Computed values

Q: What does r2SCAN+rVV10 give for Mo1 O7 Sc1 V1 (P-1)?
A: The calculated least direct gap is 3.38 eV.